First-principles data

Compound & Case & Method & Remark & Gibbs free energy increase at 25 °C between the two points that define the ωB97M-V barrier [kJ mol⁻¹] \\
\hline
Si–F bond cleavage in Si(OH)$_{3}$-F by OH⁻ in aqueous solution & 1 further explicit water, etchant at 1 mol/L, associative path & B3LYP-D4/C-PCM & this method missed its lab check; with so few waters the barrier may be far off & 56.3 \\